Calculations on IrGaS in Pmn2_1, orthorhombic with HSE06 yield a theoretical band gap of 1.26 eV. Calculations on W3Mo6Mn2Cr in Imm2, orthorhombic with HSE06 yield a theoretical band gap of 0.00 eV.